| formula | space group | system | functional | remark | m<sub>e</sub>* [m₀] |
|---|---|---|---|---|---|
| Sr<sub>4</sub>PSbI<sub>2</sub> | P2/m | - | DFT (r2SCAN) | doubtful | 0.41 |
| YSiTe3 | P-31m | sheet, 3 layers | HSE06+D3 | - | 0.32 |